Computed values

(CH3)3SiCl adsorbed on the clean MgO(100) surface, coverage 0.71 per nm², intact by r2SCAN+rVV10 (remark: at best metastable, as a reacted form is lower in r2SCAN+rVV10) -> shortest bond from adsorbate Cl to surface Mg 2.82 Å, largest change in silicon-chlorine bond length on adsorption 0.019 Å